Calculated properties

When V2AlN [P6_3/mmc, no. 194] is calculated with r2SCAN meta-GGA, the cell volume per atom is 12 Å^3/atom.